Computed values

According to DFT-HSE06, tetragonal ZnHgMg2Se4 (space group I-42m) has a computed minimum direct band gap of 2.10 eV and a computed band gap with SOC of 1.97 eV.
At the DFT-HSE06 level, rhombohedral Sc2CS (space group R-3m) shows a computed minimum direct band gap of 1.13 eV, a mass density of 3.67 g/cm³ and a ΔE vs. competing phases of -72 meV per atom.